Calculated properties

formula  space group  case  functional  result
tetragonal MnCu2Ga  P4/mmm  In-on-Ga substitution, 1/8 substitution  DFT-r2SCAN  lattice constant a 3.727 Å; lattice constant c 3.763 Å; mean distance from the doped site to its 12 nearest neighbours 2.703 Å; change in volume per atom 1.927 %
rhombohedral Ta6Zn7  R-3m  Al-on-Zn substitution (6-fold site), dopant: Al, 14.3%  DFT-r2SCAN  lattice constant a 5.016 Å; lattice constant c 27.42 Å; mean distance from the doped site to its 6 nearest neighbours 2.554 Å; change in volume per atom 0.419 %